{"formula": "bare Ru(0001) surface versus a methylated amorphous SiO2 surface used to model SiOCH, with 2.8 Si-CH3 and 1.4 OH per nm²", "case": "initial uptake of bis(ethylcyclopentadienyl)ruthenium after the inhibitor benzaldehyde (100 Pa; a full layer wherever it stays), precursor pressure of 10 Pa", "xc": "transition-state theory on rev-vdW-DF2//r2SCAN+rVV10 (no better than guessing on published processes)", "remark": "this method missed its lab check on sticking probabilities; first steps on ideal surfaces, not a film's selectivity; one patch of a glass that a learned potential made; the limits are for a further step that takes 1 s or no time; the slab may have a lower form; this approach missed its lab check on selectivity; uptake on Ru(0001) is rough; uptake on SiOCH is rough", "lower limit of log10 of the uptake rate on Ru(0001) over that on SiOCH (150 °C)": 1.3, "upper limit of log10 of the uptake rate on Ru(0001) over that on SiOCH (150 °C)": 4.2}